Computed values

compound; case; method; remark; shortest intracluster Ta–Ta distance [Å]; distance to the nearest surface O atom [Å]; net Bader charge of the cluster [e]; net spin magnetisation of the cluster by Hirshfeld partitioning [Bohr magnetons]; cluster adhesion energy referenced to the unrelaxed gas-phase cluster in its supported shape (positive means bound) [eV]
clean α-Al2O3(0001) surface with an adsorbed Ta_4 cluster; lowest-energy flat-lying configuration; r2SCAN+rVV10; the flat form isn't level; 2.53; 2.11; 1.24; 0.6; 9.10